DFT results

Task: estimate the r2SCAN meta-GGA result for Si:V (Fd-3m, [V] = 3.9×10²⁰ cm⁻³, 0.781% of Si sites) (regularly spaced neutral dopants, constrained to the pristine r2SCAN cell, no SO coupling) (remark: not checked against measurements; its carriers are neither clearly free nor bound).
Answer: mean energy of the majority-spin V d level in the conduction band above the valence band edge 1.41 eV, low-energy edge of the majority-spin vanadium d level in the conduction band, referenced to the valence band top 1.09 eV, top of the vanadium d level, majority spin, in the conduction band, above the valence band edge 1.77 eV, occupancy of the majority-spin V d-like state in the CB 0.0 % and localisation on the V atom of the majority-spin V d band in the conduction band 39 %